{"compound": "CaAs", "space_group": "P6₃/mmc", "method": "r2SCAN+rVV10", "magnitude of CQ(As) [MHz]": 250, "highest pure quadrupole resonance frequency of arsenic [MHz]": 125}
{"compound": "MgCd4Se5", "space_group": "R3m", "method": "r2SCAN + spin-orbit coupling", "a-axis electrical conductivity per relaxation time σ/τ of the undoped material at 600 K [×10¹⁸ per Ω m s]": 2.9e-05, "intrinsic c-axis conductivity per unit relaxation time (σc/τ) at T = 600 K [×10¹⁸ per Ω m s]": 2.3e-05}